DFT results

MgZn₂O₃ (Cmc2₁), +3% biaxial strain in the (001) plane
functional: GGA-PBE
atomic volume: 12.7 Å³/atom